We ran HSE on double perovskite NiMnSc2O6(010) (O termination above O and Sc, from the bulk band edges) and found that its EA is 3.72 eV. We ran r²SCAN on a configurationally random alloy of Mo3Ge0.25Ga0.75 [Pm-3n, cubic] and found that its atomic volume is 15.1 Å3/atom.